First-principles data

[r²SCAN] TaNbWC3 (I4mm): formation energy per atom = -0.40 eV atom⁻¹